Simulation summary

1. partially Br-exchanged GaN(101̄0) (1.0 NH₂ per nm² replaced by Br), originally with one NH₂ on each top Ga and one H on each top N, 0.99 nm² cell: r2SCAN+rVV10 mean Bader charge of added Br bonded to 1 Ga -0.60 e, mean Br-Ga bond distance for added Br coordinated to 1 Ga 2.379 Å